Calculated properties

| Compound | Symmetry | Theory | Electron effective mass m* [m₀] |
|---|---|---|---|
| orthorhombic scandium aluminum indium nitride Sc2AlInN4 | Pmm2 | GGA-PBEsol | 0.54 |
| Cs6TeSF2 | Fm-3m | GGA-PBEsol | 0.25 |